Calculated properties

r2SCAN on HSE06 geometries predicts that an Y atom occupying an Al lattice site adjacent to a N self-interstitial in aluminum nitride (AlN) (charge +1, spin 1, about C1 symmetry, nucleus: Al with 5 N at 1.85 to 2.30 Å, 2.3 Å from the atom with the most spin) (remark: the isotropic part lacks core polarization) has a ²⁷Al isotropic hyperfine coupling constant of 6.46 MHz and a ²⁷Al anisotropic hyperfine constant b (A∥ = a + 2b) of 2.17 MHz. DFT-HSE06 gives C on O's site next to Mg on Al's site in α-Al2O3 [R-3c] (charge -1, spin 1, about C1 symmetry, nucleus: Al with 5 O at 1.85 to 2.00 Å and 1 C at 1.93 Å, 1.93 Å from the atom with the most spin) (remark: the isotropic part lacks core polarization) a ²⁷Al isotropic hyperfine coupling constant of 25.5 MHz and a ²⁷Al anisotropic hyperfine constant b (A∥ = a + 2b) of 5.15 MHz.